Simulation summary

| Crystal | Case | Functional | Remark | Result |
|---|---|---|---|---|
| atomic H adsorbed on fluorinated α-Al2O3(0001), with 5.1 terminal F and 5.1 bridging F per nm² | coverage 0.73 per nm² | rev-vdW-DF2//r2SCAN+rVV10 | not checked against measurements | binding energy to the surface (negative if bound) -0.11 eV; adsorption energy relative to ½ H2 2.32 eV |
| HBr adsorbed on the clean Ru(0001) surface | molecular adsorption, coverage 0.99 nm⁻² | RPA@PBEsol//r2SCAN+rVV10 | not checked against measurements; at best metastable, as a reacted form is lower in r2SCAN+rVV10 | binding energy to the surface (negative if bound) -0.36 eV |
| BH3 on B-precovered Mo(110) (23.2 B/nm²) | supercell area of 1.12 nm² | optB88-vdW//rev-vdW-DF2 | the same calculation in rev-vdW-DF2 missed its lab check on clean surfaces | ΔE_ads (negative for stable adsorption) -1.90 eV; adsorption energy relative to that on the clean surface (positive = destabilized) 0.91 eV |
| SiH3Cl adsorbed on Cu(111) | - | r2SCAN+rVV10//rev-vdW-DF2 | the same calculation in rev-vdW-DF2 missed its lab check | ΔE_ads (negative for stable adsorption) -0.80 eV; formation energy relative to SiH4(g), HCl(g) and H2(g) -1.59 eV |
| NH3 adsorbed on the Pt (111) facet | - | optB88-vdW//rev-vdW-DF2 | the same calculation in rev-vdW-DF2 missed its lab check | ΔE_ads (negative for stable adsorption) -1.17 eV |
| CH3CH2CH3 adsorbed on Si/Ti-terminated C54-TiSi2(131) (axes a < b < c) | - | r2SCAN+rVV10//rev-vdW-DF2 | the same calculation in rev-vdW-DF2 missed its lab check | ΔE_ads (negative for stable adsorption) -0.74 eV; E_form using CH4 gas and H2 gas as references 0.76 eV |
| Al(CH3CH(CH2)CH3)3 adsorbed on Al/Sc-terminated Al3Sc(111) | - | optB88-vdW//rev-vdW-DF2 | the same calculation in rev-vdW-DF2 missed its lab check | ΔE_ads (negative for stable adsorption) -1.68 eV; formation energy w.r.t. Al(s) + CH4(g) + H2(g) 5.89 eV |
| SiH2I2 adsorbed on bare α-quartz SiO2(0001), closed by siloxane bridges | coverage 0.70 per nm², intact | ωB97M-V//r2SCAN+rVV10 | not checked against measurements | binding energy to the surface (negative if bound) -0.36 eV |
| SiCl4 on GaAs(110) where each outermost Ga holds one OH and each outermost As holds one H | molecular adsorption, coverage 0.74 nm⁻² | rev-vdW-DF2//r2SCAN+rVV10 | not checked against measurements; the surface is metastable, as it has a lower form; at best metastable, as a reacted form is lower in r2SCAN+rVV10 | binding energy to the surface (negative if bound) -0.47 eV |
| ZnEt2 adsorbed on a free sheet of graphene | molecular adsorption, coverage 0.77 nm⁻² | r2SCAN+rVV10 | not checked against measurements | binding energy to the surface (negative if bound) -0.50 eV |
| ZnMe2 adsorbed on β-Si3N4(0001) with 6.0 NH2 and 6.0 NH per nm² | coverage 0.67 per nm², intact | ωB97M-V//r2SCAN+rVV10 | not checked against measurements | binding energy to the surface (negative if bound) -0.61 eV |
| HfCp(NMe2)3 adsorbed on bare monoclinic ZrO2(-111) | molecular adsorption, coverage 0.75 nm⁻² | HSE06-D3//r2SCAN+rVV10 | not checked against measurements | binding energy to the surface (negative if bound) -2.97 eV |
| AlMe3 adsorbed on a free monolayer of WS2 | molecular adsorption, coverage 0.72 nm⁻² | ωB97M-V//r2SCAN+rVV10 | not checked against measurements; counts from the monomer, though the vapour can be largely dimers | binding energy to the surface (negative if bound) -0.61 eV |
| ClF3 adsorbed on Si(100)-(2×1), with one Cl on each dimer atom | coverage 0.85 per nm², intact | r2SCAN+rVV10 | not checked against measurements; at best metastable, as a reacted form is lower in r2SCAN+rVV10 | binding energy to the surface (negative if bound) -0.24 eV |
| PH3 adsorbed at the hydroxylated (111) facet of bixbyite-structured Y2O3 bearing 3.1 bridging OH groups per nm² | molecular adsorption, coverage 0.52 nm⁻² | ωB97M-V//r2SCAN+rVV10 | not checked against measurements | binding energy to the surface (negative if bound) -0.48 eV |
| Si2H6 on SiCl-covered, Si-terminated CoSi2(111) (SiCl coverage 5.4 nm⁻²) | supercell area of 1.12 nm² | rev-vdW-DF2 | this method missed its lab check on clean surfaces | ΔE_ads (negative for stable adsorption) -0.48 eV; adsorption energy relative to that on the clean surface (positive = destabilized) -0.13 eV |
| octafluorocyclobutane adsorbed on bare rutile TiO2(110) | molecular adsorption, coverage 0.87 nm⁻² | rev-vdW-DF2//r2SCAN+rVV10 | not checked against measurements; depends on the slab's thickness | binding energy to the surface (negative if bound) -0.44 eV |
| BCl3 on (2×1) Si0.5Ge0.5(100) with the dimer dangling bonds saturated by hydrogen, one H per dimer atom | molecular adsorption, coverage 0.82 nm⁻² | rev-vdW-DF2//r2SCAN+rVV10 | not checked against measurements; one random arrangement of the alloy | binding energy to the surface (negative if bound) -0.27 eV |
| pyrrole adsorbed on bare monoclinic WO3(001) | coverage 0.92 per nm², intact | r2SCAN+rVV10 | - | binding energy to the surface (negative if bound) -0.95 eV |
| benzotriazole adsorbed on bare Co(0001) | molecular adsorption, coverage 1.19 nm⁻² | rev-vdW-DF2 | the same calculation in r2SCAN+rVV10 missed its lab check | binding energy to the surface (negative if bound) -1.71 eV |
| NEt3 adsorbed on W(110), with half a layer of O in threefold hollows (2×1) | molecular adsorption, coverage 0.88 nm⁻² | r2SCAN+rVV10 | not checked against measurements | binding energy to the surface (negative if bound) -0.91 eV |
| OH adsorbed on the clean m-HfO2(-111) surface | molecular adsorption, coverage 0.76 nm⁻² | r2SCAN+rVV10 | not checked against measurements | binding energy to the surface (negative if bound) -2.02 eV |
| Rh(CH2CHCH2)(CO)2 adsorbed on the Rh (111) facet | - | optB88-vdW//rev-vdW-DF2 | the same calculation in rev-vdW-DF2 missed its lab check | ΔE_ads (negative for stable adsorption) -3.25 eV; formation energy relative to Rh(s), CH4(g), H2O(g) and H2(g) 4.19 eV |
| surface-bound Al(N(CH3)2)Br2 on Al3Ta (110), Al-terminated | - | optB88-vdW//rev-vdW-DF2 | the same calculation in rev-vdW-DF2 missed its lab check | ΔE_ads (negative for stable adsorption) -2.83 eV; formation energy E_f with respect to solid aluminum and gaseous HBr, CH4, NH3 and H2 -3.64 eV |
| cyclo-CH2CH2CH2CH2CH2CH2CH2CH2_ads at the Ir(111) surface | - | RPBE//rev-vdW-DF2 | the same calculation in rev-vdW-DF2 missed its lab check | ΔE_ads (negative for stable adsorption) 0.54 eV; E_form using CH4 gas and H2 gas as references 7.33 eV |
| SiH3I on the silicon-terminated PtSi(011) surface, Miller index referred to axes b < a < c | - | rev-vdW-DF2 | this method missed its lab check | ΔE_ads (negative for stable adsorption) -0.47 eV; formation energy relative to SiH4(g), HI(g) and H2(g) -1.13 eV |
| HCl adsorbed on Ni/Si-terminated NiSi(111) precovered with 6.9 Cl per nm² | 1.16 nm² cell | r2SCAN+rVV10//rev-vdW-DF2 | the same calculation in rev-vdW-DF2 missed its lab check on clean surfaces | ΔE_ads (negative for stable adsorption) -0.30 eV; adsorption energy relative to that on the clean surface (positive = destabilized) 0.00 eV |
| CH3F adsorbed on the N-terminated (10-11) surface of ε-TaN | - | rev-vdW-DF2 | this method missed its lab check | ΔE_ads (negative for stable adsorption) -0.83 eV; formation energy relative to CH4(g), HF(g) and H2(g) 0.28 eV |
| AlH2F adsorbed on Al-terminated Al3Ti(110) | - | r2SCAN+rVV10//rev-vdW-DF2 | the same calculation in rev-vdW-DF2 missed its lab check | ΔE_ads (negative for stable adsorption) -2.11 eV; formation energy w.r.t. Al(s) + HF(g) + H2(g) -2.44 eV |
| H2S adsorbate on bixbyite In2O3(111) bearing 10.1 F per nm² from fluorination | molecular adsorption, coverage 0.56 nm⁻² | ωB97M-V//r2SCAN+rVV10 | not checked against measurements; one of several forms of this termination; a bond of the surface opens | binding energy to the surface (negative if bound) -1.10 eV |
| NH3 on an initially clean (110) surface of RuAl | molecular adsorption, coverage 1.00 nm⁻² | RPBE | the same calculation in r2SCAN+rVV10 missed its lab check | binding energy to the surface (negative if bound) -0.65 eV |
| N2 adsorbed on the Ni (111) facet | - | rev-vdW-DF2 | this method missed its lab check | ΔE_ads (negative for stable adsorption) -0.53 eV; E_form using NH3 gas and H2 gas as references 1.15 eV |